Calculated properties

When the reaction BCl3 → BCl2* + Cl* on dehydrated a-SiO2 (1.4 free OH nm⁻², strained and exposed Si) (10 Pa gas pressure, 1.45 nm² cell) is calculated with transition-state theory on optB88-vdW//r2SCAN+rVV10 (remark: r2SCAN+rVV10 missed its lab check on sticking probabilities; one patch of a glass that a learned potential made; the slab has a lower form), the Arrhenius parameter Ea for the rate constant from the adsorbed state at 250 °C is 0.29 eV, the decadic logarithm of the rate coefficient in s⁻¹ for reaction out of the adsorbed state at 250 °C is 10.2, the log10 of the reverse rate constant in s⁻¹ at 250 °C is -1.8 and the log10(r_fwd / s⁻¹) per site at 250 °C, reverse reaction neglected is 2.5.

We ran transition-state theory on rev-vdW-DF2//r2SCAN+rVV10 on the reaction Hf(NMe2)4 → C8H23HfN4* + H* (by C-H scission, on the surface's metal atoms; Hf(NMe2)4 = tetrakis(dimethylamido)hafnium) at a full inhibitor layer of 3-hexyne (bound by hexyne → C6H9* + ½ H2; 2.8 per nm²) on bare TiN(100) (1.78 nm² cell, gas at 10 Pa) (remark: not checked against measurements; from a constrained structure, not a true saddle; its electronic state is in doubt; with estimated vibrations) and found that its Arrhenius parameter Ea for the rate constant from the adsorbed state at 250 °C is 1.47 eV and its decadic logarithm of the rate coefficient in s⁻¹ for reaction out of the adsorbed state at 250 °C is -6.4.

We ran transition-state theory on r2SCAN+rVV10 on the reaction HfI4 → HfI3* + I* (with one of the surface's OH pulled off it and onto the Hf in the product's settled form) on Cu2O(100) with a bridging OH density of 5.6 nm⁻², as a model of the native oxide on Cu (10 Pa gas pressure, 1.43 nm² cell) (remark: this method missed its lab check on sticking probabilities; a lower path may exist; includes a rearrangement of the surface; the saddle covers only part of the step) and found that its Arrhenius parameter Ea for the rate constant from the adsorbed state at 250 °C is 0.43 eV, its log10 of the first-order pre-exponential factor for reaction of the adsorbed species in s⁻¹ at 250 °C is 12.4 and its decadic logarithm of the rate coefficient in s⁻¹ for reaction out of the adsorbed state at 250 °C is 8.2.

When the reaction Ru(CO)3(tmm·H)* + H2 → Ru(CO)2(tmm·H)(H2)* + CO on amorphous Al2O3 with 7.2 OH per nm², carrying the product of O-H* + Ru(tmm)(CO)3 → O-Ru(CO)3(tmm·H)* (1.11 nm² cell, gas at 10 Pa) is calculated with transition-state theory on r2SCAN+rVV10 (remark: not checked against measurements; a higher saddle may lie on the way; a lower path may exist; one patch of a glass that a learned potential made; the ligand could probably leave far faster unaided; the precursor's own reaction is doubtful; the saddle covers only part of the step; the saddle may be that of another motion; the slab has a lower form; with estimated vibrations), the Arrhenius parameter Ea for the rate constant from the adsorbed state at 250 °C is 1.51 eV, the log10 of the first-order pre-exponential factor for reaction of the adsorbed species in s⁻¹ at 250 °C is 14.4, the decadic logarithm of the rate coefficient in s⁻¹ for reaction out of the adsorbed state at 250 °C is -0.2, the log10 of the reverse rate constant in s⁻¹ at 250 °C is 9.4 and the log10 of the fraction of impinging molecules that react at 250 °C is -13.0.

We ran transition-state theory on rev-vdW-DF2//r2SCAN+rVV10 on the reaction O-H* + MoO2Cl2 → O-MoO2Cl* + HCl at a full inhibitor layer of bis(dimethylamino)dimethylsilane (bound by SiMe2(NMe2)2 + H* → SiC4H12N* + C2H7N; 3.1 per nm²), less one molecule per cell, on amorphous Ta2O5 with 4.7 OH per nm² (1.27 nm² cell, gas at 10 Pa) (remark: not checked against measurements; one patch of a glass that a learned potential made; the slab has a lower form; with estimated vibrations) and found that its Arrhenius parameter Ea for the rate constant from the adsorbed state at 400 °C is 0.33 eV, its decadic logarithm of the rate coefficient in s⁻¹ for reaction out of the adsorbed state at 400 °C is 9.4, its log10 of the reverse rate constant in s⁻¹ at 400 °C is 10.5 and its log10 of the fraction of impinging molecules that react at 400 °C is -5.1.

When the reaction Ta(NMe2)5 → Ta(NMe2)4* + NMe2* (Ta(NMe2)5 = pentakis(dimethylamido)tantalum) on clean (110) facet of W (10 Pa gas pressure, 1.13 nm² cell) is calculated with transition-state theory on r2SCAN+rVV10 (remark: this method missed its lab check on sticking probabilities; the adsorbed molecule has a nearly broken bond), the Arrhenius parameter Ea for the rate constant from the adsorbed state at 250 °C is 0.12 eV, the log10 of the first-order pre-exponential factor for reaction of the adsorbed species in s⁻¹ at 250 °C is 12.4 and the decadic logarithm of the rate coefficient in s⁻¹ for reaction out of the adsorbed state at 250 °C is 11.2.

When the reaction C5H9O2* + H2O → tBuCOOH + OH* at a full inhibitor layer of pivalic acid (bound by tBuCOOH + NH2* → C5H9O2* + NH3; 3.4 per nm²) on amorphous Si3N4 surface with 4.3 NH2 nm⁻² and 4.3 NH nm⁻² (10 Pa gas pressure, 1.16 nm² cell) is calculated with transition-state theory on HSE06-D3(BJ)//r2SCAN+rVV10 (remark: r2SCAN+rVV10 missed its lab check on layers' densities and losses; a higher saddle may lie on the way; its edge-sharing tetrahedra may be unusually reactive; one patch of a glass that a learned potential made; the slab has a lower form), the Arrhenius parameter Ea for the rate constant from the adsorbed state at 250 °C is 1.01 eV, the decadic logarithm of the rate coefficient in s⁻¹ for reaction out of the adsorbed state at 250 °C is 1.6, the log10 of the reverse rate constant in s⁻¹ at 250 °C is -4.1 and the log10 of the fraction of impinging molecules that react at 250 °C is -12.5.

We ran transition-state theory on r2SCAN+rVV10 on the reaction MoO2Cl2 → MoO2Cl* + Cl* at a full inhibitor layer of bis(dimethylamino)dimethylsilane (bound by SiMe2(NMe2)2 → SiC6H17N2* + ½ H2; 2.0 per nm²) on bare Mo(110) (1.54 nm² cell, gas at 10 Pa) (remark: not checked against measurements; from a constrained structure, not a true saddle; the adsorbed precursor is ionized, so this holds only at about one per cell; the inhibitors move aside, over an unknown barrier; the top may be a constrained point on the way into the layer; with estimated vibrations) and found that its Arrhenius parameter Ea for the rate constant from the adsorbed state at 400 °C is 0.10 eV, its log10 of the first-order pre-exponential factor for reaction of the adsorbed species in s⁻¹ at 400 °C is 11.8 and its decadic logarithm of the rate coefficient in s⁻¹ for reaction out of the adsorbed state at 400 °C is 11.1.

When the reaction HfCp(NMe2)3 → C11H22HfN3* + H* (by C-H scission; HfCp(NMe2)3 = (cyclopentadienyl)tris(dimethylamido)hafnium) at a full inhibitor layer of hexafluoroacetylacetone (enol) (bound by Hhfac → C5HO2F6* + ½ H2; 2.5 per nm²) on clean (0001) facet of Ru (10 Pa gas pressure, 1.57 nm² cell) is calculated with transition-state theory on r2SCAN+rVV10 (remark: not checked against measurements; an unconfirmed saddle; the inhibitors move aside, over an unknown barrier; with estimated vibrations), the Arrhenius parameter Ea for the rate constant from the adsorbed state at 250 °C is 0.47 eV, the log10 of the first-order pre-exponential factor for reaction of the adsorbed species in s⁻¹ at 250 °C is 8.4, the decadic logarithm of the rate coefficient in s⁻¹ for reaction out of the adsorbed state at 250 °C is 3.8 and the log10 of the fraction of impinging molecules that react at 250 °C is -8.3.

We ran transition-state theory on optB88-vdW//r2SCAN+rVV10 on the reaction O-H* + HfCp2Cl2 → O-Hf(C5H5)2Cl* + HCl (HfCp2Cl2 = dichlorobis(cyclopentadienyl)hafnium) on non-crystalline TiO2 with 4.1 surface OH groups per square nanometer (10 Pa gas pressure, 1.46 nm² cell) (remark: r2SCAN+rVV10 missed its lab check on sticking probabilities; a lower path may exist; one patch of a glass that a learned potential made; the saddle covers only part of the step) and found that its Arrhenius parameter Ea for the rate constant from the adsorbed state at 250 °C is 0.69 eV, its decadic logarithm of the rate coefficient in s⁻¹ for reaction out of the adsorbed state at 250 °C is 6.0, its log10 of the reverse rate constant in s⁻¹ at 250 °C is 7.0 and its log10 of the fraction of impinging molecules that react at 250 °C is -0.2.

When the reaction O-H* + SiMe3Cl → O-SiMe3* + HCl (SiMe3Cl = chlorotrimethylsilane) on non-crystalline HfO2 with 6.7 surface OH groups per square nanometer (10 Pa gas pressure, 1.19 nm² cell) is calculated with transition-state theory on rev-vdW-DF2//r2SCAN+rVV10 (remark: this method missed its lab check on sticking probabilities; a lower path may exist; one patch of a glass that a learned potential made), the Arrhenius parameter Ea for the rate constant from the adsorbed state at 250 °C is 0.93 eV, the decadic logarithm of the rate coefficient in s⁻¹ for reaction out of the adsorbed state at 250 °C is 3.1 and the log10 of the fraction of impinging molecules that react at 250 °C is -7.4.

When the reaction MoO2Cl2 → MoO2Cl* + Cl* at a full inhibitor layer of aniline (bound by aniline → aniline*; 1.8 per nm²), less one molecule per cell, on clean (111) facet of Pt (10 Pa gas pressure, 1.67 nm² cell) is calculated with transition-state theory on rev-vdW-DF2//r2SCAN+rVV10 (remark: not checked against measurements; with estimated vibrations), the Arrhenius parameter Ea for the rate constant from the adsorbed state at 400 °C is 0.27 eV, the decadic logarithm of the rate coefficient in s⁻¹ for reaction out of the adsorbed state at 400 °C is 11.2, the log10 of the reverse rate constant in s⁻¹ at 400 °C is 9.3 and the log10(r_fwd / s⁻¹) per site at 400 °C, reverse reaction neglected is 4.2.

When the reaction Ru(PhEt)(Et-chd) → Ru(PhEt)* + Et-chd (Ru(PhEt)(Et-chd) = (1-ethyl-1,4-cyclohexadiene)(ethylbenzene)ruthenium) on Si(100)-(2×1) with two H per dimer, one on each dimer atom (10 Pa gas pressure, 1.18 nm² cell) is calculated with transition-state theory on r2SCAN+rVV10 (remark: this method missed its lab check on sticking probabilities; a lower path may exist; from a constrained structure, not a true saddle; with estimated vibrations), the Arrhenius parameter Ea for the rate constant from the adsorbed state at 250 °C is 0.44 eV, the log10 of the first-order pre-exponential factor for reaction of the adsorbed species in s⁻¹ at 250 °C is 10.5, the decadic logarithm of the rate coefficient in s⁻¹ for reaction out of the adsorbed state at 250 °C is 6.2 and the log10 of the fraction of impinging molecules that react at 250 °C is -7.0.

We ran transition-state theory on rev-vdW-DF2//r2SCAN+rVV10 on the reaction O-H* + MoCl5 → O-MoCl4* + HCl at a full inhibitor layer of acetylacetone (enol) (bound by Hacac + OH* → C5H7O2* + H2O; 3.0 per nm²) on monoclinic ZrO2(-111), hydroxylated (4.5 bridging OH per nm²) (10 Pa gas pressure, 1.33 nm² cell) (remark: not checked against measurements; an unconfirmed saddle; the adsorbed precursor is ionized, so this holds only at about one per cell; with estimated vibrations) and found that its Arrhenius parameter Ea for the rate constant from the adsorbed state at 400 °C is 2.01 eV and its decadic logarithm of the rate coefficient in s⁻¹ for reaction out of the adsorbed state at 400 °C is -2.6.

When the reaction HfCp(NMe2)3 → C11H22HfN3* + H* (by C-H scission; HfCp(NMe2)3 = (cyclopentadienyl)tris(dimethylamido)hafnium) at a full inhibitor layer of 1,3-dimethylimidazol-2-ylidene (bound by IMe → C5H7N2* + ½ H2; 3.4 per nm²) on clean (111) facet of Cu (10 Pa gas pressure, 1.48 nm² cell) is calculated with transition-state theory on r2SCAN+rVV10 (remark: not checked against measurements; the inhibitors move aside, over an unknown barrier; with estimated vibrations), the Arrhenius parameter Ea for the rate constant from the adsorbed state at 250 °C is 1.65 eV, the log10 of the first-order pre-exponential factor for reaction of the adsorbed species in s⁻¹ at 250 °C is 12.7, the decadic logarithm of the rate coefficient in s⁻¹ for reaction out of the adsorbed state at 250 °C is -3.1 and the log10 of the fraction of impinging molecules that react at 250 °C is -15.4.

We ran transition-state theory on ωB97M-V//r2SCAN+rVV10 on the reaction MoOCl3* + H2 → MoHOCl2* + HCl on AlN(0001) (3 NH2 + 1 NH3 on every four surface Al atoms) with the surface product of N-H* + MoOCl4 → N-MoOCl3* + HCl (10 Pa gas pressure, 1.00 nm² cell) (remark: not checked against measurements; the polar slab has an unscreened field; the precursor's own reaction is doubtful; the reference surface relaxed to a lower form) and found that its Arrhenius parameter Ea for the rate constant from the adsorbed state at 250 °C is 1.20 eV, its decadic logarithm of the rate coefficient in s⁻¹ for reaction out of the adsorbed state at 250 °C is -1.5, its log10 of the reverse rate constant in s⁻¹ at 250 °C is 10.6 and its log10 of the fraction of impinging molecules that react at 250 °C is -13.7.